TASK on r2SCAN geometries predicts that 4H-SiC (P63mc) doped with titanium to 3.0×10²¹ cm⁻³ (6.25% of the silicon sites) (ordered array of neutral impurities on quasi-cubic (k) sites, 4 nearest-neighbor C, pure host's r2SCAN lattice, local symmetry 3m, spin-orbit coupling neglected) (remark: not checked against measurements; another form is close in energy, and other methods may prefer it) has a free carriers per dopant in the host bands of 0.00. rev-vdW-DF2 gives the reaction TaI₅* + H* -> TaI₄* + HI* on silicon-terminated TaSi₂(101̄2) precovered with 13.8 H/nm² (A = 1.53 nm²) (remark: this method missed its lab check on clean surfaces' barriers; the surface itself rearranges; the layer rearranges into a higher form than its reference, and a lower one may exist; the clean surface was searched harder than the layer; only an estimate, as no saddle converged; it binds differently on the clean surface; the clean surface's value is doubtful) a transition-state destabilisation relative to the clean surface, both energies referenced to the gas (positive = less stable) of 1.34 eV. harmonic transition-state theory on r2SCAN+rVV10//rev-vdW-DF2 gives dissociation of adsorbed HI into adsorbed H and I on Si-terminated NbSi₂(101̄2) precovered with 9.8 Si per nm² (A = 1.53 nm²) (remark: the same calculation in rev-vdW-DF2 missed its lab check on clean surfaces' barriers; an adsorbed state may be short-lived; no saddle, as the path falls straight to the products) a decadic logarithm of the forward rate coefficient in s⁻¹ at 200 °C of 13.0, a decadic logarithm of the forward rate coefficient in s⁻¹ at 300 °C of 12.9 and a decadic logarithm of the forward rate coefficient in s⁻¹ at 400 °C of 12.7. PBE0-D3(BJ)//ωB97X-D3(BJ) predicts that the homogeneous gas-phase protolytic reaction between SiH₂F₂ and H₂ producing SiH₃F and HF has an enthalpy change of the reaction at 298 K of 131.4 kJ/mol. RPBE on rescaled r2SCAN geometries predicts that B trapped at a vacancy of Ti in dititanium nitride (Ti₂N) (P4₂/mnm) (B–N coordination number 1, E_f(V_Ti) included, reference states: rhombohedral α-B and elemental Ti) (remark: not checked against measurements) has a heat of solution without zero-point correction of 3.86 eV. harmonic transition-state theory on r2SCAN+rVV10//rev-vdW-DF2 predicts that the elementary step HCOOH* → CHOH* + O* on O-covered Ru(0001) with 9.8 preadsorbed O atoms per nm² (A = 1.02 nm²) (remark: the same calculation in rev-vdW-DF2 missed its lab check on clean surfaces' barriers; the barrier may be too high, as the path starts above the reactants' lowest state) has a decadic logarithm of the forward rate coefficient in s⁻¹ at 200 °C of -3.9, a decadic logarithm of the forward rate coefficient in s⁻¹ at 300 °C of -1.1, a decadic logarithm of the forward rate coefficient in s⁻¹ at 400 °C of 0.8, a log₁₀(k_−1/s⁻¹), reverse step, per site with θ = 1 for each reacting adsorbate, T = 300 °C of 5.2 and a decadic logarithm of the reactive sticking coefficient at 300 °C in the absence of blocking by the layer of -7.8. rev-vdW-DF2 predicts that an ordered monolayer of the thiol C4H10S (R-SH → RS* + ½ H2, R = butyl) on clean β-Mo₂N (001) surface (3.69 molecules/nm², 2 per cell) (remark: not checked against measurements; r2SCAN+rVV10's magnetism here may be an artefact; the uncoated surface has a lower, rebuilt form) has an energy change per molecule on reaction of the gas with the uncoated surface (negative if energy is released) of -2.43 eV and an areal reaction energy ΔE/A (uncoated surface and gas as reference, ΔE < 0 favorable) of -9.0 eV/nm². HSE06 gives a complex of gallium-site lithium and the beryllium interstitial in wurtzite gallium nitride (charge +1, spin 1/2, about Cs symmetry, nucleus: Ga with 4 N at 1.94 to 1.95 Å, 4.73 Å from the atom with the most spin, mean of 2 alike) (remark: the isotropic part lacks core polarization) a ⁶⁹Ga principal hyperfine coupling constant (smallest in magnitude) of -1.41 MHz, a ⁶⁹Ga principal hyperfine coupling constant (second largest in magnitude) of -7.86 MHz and a largest-magnitude principal value of the ⁶⁹Ga hyperfine tensor of -8.03 MHz.